Computed values

compound, space group, case, functional, remark, result
a free-standing (0001) film of 4 cation layers cut from layered hexagonal (P63/mmc) ZnO, -, "indexed on a 3.4 × 3.4 × 4.4 Å cell, bare", r²SCAN+rVV10, not checked against measurements, average nearest-neighbour bond length in cation plane 1 counted inwards from the surface (mean of upper and lower faces) 2.002 angstrom; average nearest-neighbour bond length in cation plane 2 counted inwards from the surface (mean of upper and lower faces) 2.027 angstrom
reactant complex of the gas-phase reaction HN(CH3)2 + Si(NH2)(OSiH3)3 → NH3 + Si(OSiH3)3(N(CH3)2), -, singlet; second reactant: a molecular model of an amino group on oxide; surface modeled: silicon oxynitride, ωB97M-V//ωB97X-D3(BJ), not checked against measurements, "H_rel (298 K, separated reactants as zero) -27.2 kJ mol⁻¹"
gas-phase dissociative electron attachment e⁻ + Ru(EtCp)(CO)2 → Ru(CO)2 + EtCp⁻, -, -, B2GP-PLYP-D3(BJ)//ωB97X-D3(BJ), not checked against measurements, 0 K thermochemical limit for the reaction 2.49 eV
the reaction cyclo[C(CH2CH3)(SiH)CHCHCHCH]* → cyclo[C(CH2CH3)(Si)CHCHCHCH]* + H* on Ni-terminated δ-Ni2Si(100) (axes b < a < c), -, -, harmonic transition-state theory on RPBE//rev-vdW-DF2, -, "log10(kf/s⁻¹) at 200 °C 13.0; log10(kf/s⁻¹) at 300 °C 13.1; log10(kf/s⁻¹) at 400 °C 13.1; lg(k_rev/s⁻¹) at 300 °C, site-normalised, unit coverages 11.0"
amorphous In-Ga-Zn oxide (In:Ga:Zn = 5:1:6), -, "O atom (bonded to 1 In and 3 Zn at 1.90 to 2.17 Å), defect-free, quenched sample 4", LAK on r²SCAN geometries, such values missed their lab check; a learned potential made the glass, ¹⁷O quadrupole coupling constant (C_Q) 1.70 MHz
AlH(C2H5)2···AlH2(C2H5) product complex formed by gas-phase ligand exchange between Al(C2H5)3 and AlH3, -, singlet state, PW6B95-D3(BJ)//ωB97X-D3(BJ), not checked against measurements, "H_rel (298 K, separated reactants as zero) -151.4 kJ mol⁻¹"
elementary step cyclo[CH(SiCl2)CHCHCHCH]* → cyclo[CH(SiCl)CHCHCHCH]* + Cl* over Si-terminated IrSi(011) (lattice parameters b < a < c), -, -, harmonic transition-state theory on RPBE//rev-vdW-DF2, -, "log10(kf/s⁻¹) at 200 °C 9.3; log10(kf/s⁻¹) at 300 °C 9.9; log10(kf/s⁻¹) at 400 °C 10.4; lg(k_rev/s⁻¹) at 300 °C, site-normalised, unit coverages 8.2"
wurtzite GaN alloyed with Lu at 4.17% of the cation sites, -, "zero stress, one Ga46Lu2N48 SQS supercell, coherent switching path through the planar layered-hexagonal structure", LDA, not checked against measurements, "energy barrier to polarisation reversal, ΔEb 448.7 meV per formula unit; energy of the switched state referenced to the as-built state, dopants staying on the same sites 0.0 meV per formula unit; half the switched polarization along c 134.2 μC cm⁻²"
AlCl3 + RhCl3 → AlCl4 + RhCl2 reaction with all species adsorbed on Al/Rh-terminated RhAl(110), -, -, rev-vdW-DF2, "close to its periodic image, so may depend on the cell's size; an earlier saddle may be higher; further bonds break past the saddle", "stretched Rh-Cl bond length in the TS geometry (bond breaking) 3.34 angstrom; Al···Cl distance in the TS geometry (bond making) 2.51 angstrom; transition-state imaginary-mode wavenumber with immobile slab atoms, sign dropped 58 cm^-1; net Bader charge of the adsorbate at the transition state -1.99 e; ΔE_ZPE‡ for the forward reaction 0.00 eV"
H-covered 3C-SiC(001)-2×1, -, "band of the bend of SiH bonded to two C and Si (the lower in wavenumber of 2 such; one mode per cell) at the reacting site after the step CH3(g) + H* → CH4(g) (at a surface Si atom), 1.5 nm² cell", GGA-PBEsol, "the product may have lower forms; less sure, as it couples to atoms that were held", harmonic vibrational frequency 599 cm^-1
P42/nmc tetragonal modification of Hf0.5Zr0.5O2, -, "-2% biaxial strain relative to the polar phase's (011) plane, lowest-energy orientation for this phase, one Hf16Zr16O64 SQS cell", GGA-PBEsol, not checked against measurements, ε∞ (mean) 5.40
the Rh adatom on Rh/Si-terminated B20 RhSi(100), -, "ideal cut, lowest-energy termination", PBEsol + transition-state theory with r²SCAN vibrations, the same calculation in r2SCAN missed its lab check on pure metals' adatoms; a lower path may exist, "log₁₀ D_defect (cm²/s, 300 °C, faster of two orthogonal surface axes) -10.1; log₁₀(δD_s in cm³/s) at 100 °C (faster of two orthogonal surface directions, stoichiometric crystal) -41.0; log₁₀(δD_s in cm³/s) at 300 °C (faster of two orthogonal surface directions, stoichiometric crystal) -29.9; log₁₀(δD_s in cm³/s) at 400 °C (faster of two orthogonal surface directions, stoichiometric crystal) -26.8"
gas-phase dissociative electron attachment e⁻ + InH2(iPr) → InH(iPr)⁻ + H, -, -, PBE0-D3(BJ)//ωB97X-D3(BJ), not checked against measurements, 0 K thermochemical limit for the reaction 1.57 eV
cleavage of the Si–O bond by aqueous F⁻ in the Si(OSiH3)3-OSiH3 cluster model of SiO2, -, "3 extra explicit H2O, [etchant] = 1 M, associative pathway", r²SCAN-D4/SMD//B3LYP-D4, "this method missed its lab check; in ωB97M-V/SMD it lies below a neighboring minimum, so is no barrier from that side", activation free energy from the separated reactants to the first transition state (Si–F bond formation) at 25 °C 45.0 kJ mol⁻¹
SiF2(CH3)2(a) → SiF(CH3)2(a) + F(a) on the Mo(110) facet, -, -, rev-vdW-DF2, not checked against measurements, ΔE of reaction with adsorbates at infinite separation -0.55 eV
tetragonal P42/nmc HfO2 with N occupying 3.12% of anion sites and compensating V_O on 1.56% of O sites, -, "pseudomorphic to the polar phase's (111) plane biaxially strained by +2%, adopting its own minimum-energy orientation, Hf32O61N2 cell", GGA-PBEsol, "the same calculation in r2SCAN+rVV10 missed its lab check; the tetragonal cell is distorted, and is tetragonal only on average", "mean static k value at fixed strain 28.3; out-of-plane static permittivity at fixed strain, fourfold axis about 55° from the film normal 26.1; smallest principal value of εr^S (static) 21.5; intermediate principal value of the clamped static dielectric tensor 30.7; largest principal static relative permittivity ε^S 32.7"
amorphous gallium-zinc oxide (1:5 Ga:Zn), -, "Zn atom (neighbours O at 1.99, 2.01, 2.02 and 2.02 Å; H at 1.83 Å; nearest metal Ga at 2.94 Å; 1.83 Å from the defect) at interstitial H (charge 0; as H on metal; nearest metals Zn at 1.7 Å, Zn at 1.8 Å, Zn at 3.0 Å, Zn at 3.1 Å and Zn at 3.3 Å)", r²SCAN, a learned potential made the glass; this form is never the stable one in HSE06, site-projected s spin magnetisation (PAW sphere) -0.009 electrons; p spin population ρp inside the atom's PAW sphere -0.004 electrons; nd↑ − nd↓ in the atom's PAW sphere 0.061 electrons
gas-phase reaction H2O + Si(OH)3(Si(OH)3) → SiH(OH)3 + Si(OH)4, -, "second reactant: a molecular model of an oxygen vacancy, which is an Si-Si bond; surface modeled: silica", r²SCAN-D4//ωB97X-D3(BJ), not checked against measurements, singlet TS enthalpy relative to isolated reactants (T = 298 K) 111.7 kJ mol⁻¹
"amorphous mixed oxide of indium, gallium and zinc in the atomic proportions 4:1:1", -, "O atom (neighbours Ga at 1.86 Å (which has 4 O), Ga at 1.90 Å (4 O), In at 2.19 Å (5 O); 2.61 Å from the defect) at interstitial H (charge -1; as H on metal; nearest metals Zn at 1.7 Å, Ga at 1.7 Å, Zn at 2.3 Å, Zn at 2.7 Å and Ga at 3.1 Å)", r²SCAN, such values missed their lab check; a learned potential made the glass; usually not the lowest form at this charge, ¹⁷O quadrupole coupling constant (C_Q) 5.81 MHz; EFG tensor asymmetry 0.15
amorphous Al2O3 with 7.2 OH per nm², -, "reaction Mo(cht)(CO)3 → Mo(cht)(CO)2* + CO (Mo(cht)(CO)3 = tricarbonyl(cycloheptatriene)molybdenum) at a full inhibitor layer of bis(dimethylamino)dimethylsilane (bound by SiMe2(NMe2)2 + H* → SiC4H12N* + C2H7N; 1.8 per nm²), 1.11 nm² cell", optB88-vdW//r²SCAN+rVV10, not checked against measurements; one patch of a glass that a learned potential made; the slab has a lower form, energy of the separated products relative to the separated reactants 1.64 eV
β-Si3N4, -, "Si-site Sn, charge -2, atom: N with 2 Si at 1.62 Å, 1.8 Å from the defect", r²SCAN, -, ground-state Bader charge of N -2.20 e; Δq_Bader(N) relative to the pristine bulk 0.11 e
the reaction CH3CH* → CH3C* + H* on Si-terminated HfSi(210) (axes b < c < a), -, -, optB88-vdW//rev-vdW-DF2, the same calculation in rev-vdW-DF2 missed its lab check, activation barrier relative to the adsorbed reactant 1.08 eV
"amorphous mixed oxide of indium, gallium and zinc in the atomic proportions 3:1:1", -, "In atom (bonded to 6 O; 3.38 Å from the defect) at interstitial H (charge -1; as a hydroxyl; nearest metals In at 2.4 Å, In at 2.5 Å, In at 2.9 Å, Ga at 2.9 Å and Ga at 3.3 Å)", LAK on r²SCAN geometries, "such values missed their lab check, which had only other elements; a learned potential made the glass; metals trap two of the electrons, and in HSE06 such forms are almost never as stable as charge +1", C_Q(¹¹⁵In) 182 MHz
chlorine-passivated silicon (001) 2×1 surface at −1.5% strain parallel to the surface, -, "reaction H(g) + Cl* → HCl(g) (abstraction by a radical) at a surface Si atom, surface cell area 2.29 nm²", transition-state theory on RPBE//r²SCAN+rVV10, r2SCAN+rVV10 missed its lab check on barriers, "decadic logarithm of the rate per available site in 1/s, from the gas phase over the barrier, at 1 Torr and 400 °C 3.9; decadic logarithm of the rate per available site in 1/s, from the gas phase over the barrier, at 1 Torr and 600 °C 4.4; decadic logarithm of the rate per available site in 1/s, from the gas phase over the barrier, at 1 Torr and 800 °C 4.7; decadic logarithm of the rate per available site in 1/s, from the gas phase over the barrier, at 1 Torr and 1000 °C 4.9"
conversion of adsorbed CH2CHCH and adsorbed oxygen into adsorbed CHCHCH and adsorbed OH on Co(0001), -, -, RPBE//rev-vdW-DF2, -, Ea relative to separately adsorbed reactants 1.10 eV
m-HfO2(001) between two TaN(001) contacts, -, O atom (bonded to 2 Hf at 1.91 to 1.94 Å with an angle of 134°; 3.2 Å into the monoclinic HfO2(001) from the electrode's outer plane) in a stack, LAK ΔSCF on r²SCAN geometries, "atoms' shifts narrowly missed their lab check; one small model of the interface; the stack has a lower, rebuilt form; the oxide's binding energies are probably too high", O 1s core-level binding energy referenced to EF and calibrated against one experimental peak 530.98 eV
clean cobalt (0001) versus OH-terminated amorphous SiO2 (4.1 OH/nm²), -, "initial uptake of HfCl4 after the inhibitor acetylacetone (enol) (100 Pa; a layer with a one-molecule gap in each cell wherever it stays), 10 Pa precursor partial pressure", transition-state theory on rev-vdW-DF2//r²SCAN+rVV10 (no better than guessing on published processes), "this method missed its lab check on sticking probabilities; first steps on ideal surfaces, not a film's selectivity; one patch of a glass that a learned potential made; the limits are for a further step that takes 1 s or no time; the slab has a lower form; this approach missed its lab check on selectivity; uptake on Co(0001) may be too high", "lower estimate of log10 of the relative uptake rate, Co(0001) vs. SiO2, at T = 350 °C -1.5; upper limit of the common logarithm of the uptake rate on Co(0001) divided by that on SiO2, 350 °C 1.0"
free pair of neutral niobium and mercury atoms, -, "unrestricted formalism, lowest electronic state obtained", scalar-relativistic r²SCAN, -, expectation value of the total spin-squared operator S² at r = 0.8 Å 3.77; expectation value of the total spin-squared operator S² at r = 0.9 Å 8.76; expectation value of the total spin-squared operator S² at r = 1 Å 8.76; expectation value of the total spin-squared operator S² at r = 1.1 Å 8.76; expectation value of the total spin-squared operator S² at r = 1.2 Å 8.76; expectation value of the total spin-squared operator S² at r = 1.3 Å 8.76
bare Ta(110) surface, -, "ordered monolayer of the carboxylic acid C19H38O2 (R-COOH → RCOO* + ½ H2, R = octadecyl), Γ = 5.21 molecules nm⁻², 2/cell", rev-vdW-DF2, "this kind of calculation missed its lab check; such changes were mostly too negative; a carboxylate has bent over, and binds through its carbon too", coating-induced work function change -1.58 eV
amorphous indium-zinc oxide (1:1 In:Zn), -, "O atom (bonded to 2 In and 1 Zn; 3.23 Å from the defect) at interstitial H (charge -1; as a hydroxyl; nearest metals In at 2.6 Å, In at 2.7 Å, In at 2.7 Å, Zn at 2.9 Å and Zn at 3.1 Å)", r²SCAN, "such values missed their lab check; a learned potential made the glass; metals trap two of the electrons, and in HSE06 such forms are almost never as stable as charge +1; includes a lasting rearrangement of the glass", ¹⁷O quadrupole coupling constant (C_Q) 5.04 MHz; EFG tensor asymmetry 0.50
CoAl intermetallic, Pm-3m, "C interstitial, lowest-energy site, C coordinated by 2 Co and 4 Al", r²SCAN, "run without spin, though r2SCAN would give the crystal moments", minimum C-Co distance 1.69 angstrom; minimum C-Al distance 2.07 angstrom; C offset from the nearest ideal Co position 1.41 angstrom
wet-etch step in which aqueous HF2⁻ breaks the SiF-Si dimer backbond of the H-capped Si9 cage cut from Si(100), -, "3 extra explicit H2O, [etchant] = 1 M, associative pathway", B3LYP-D4/C-PCM, "this method missed its lab check; rough, as its top isn't a saddle; B3LYP-D4 and ωB97M-V disagree, so the saddle may be misplaced", Gibbs free energy increase at 25 °C between the two points that define the ωB97M-V barrier 97.6 kJ mol⁻¹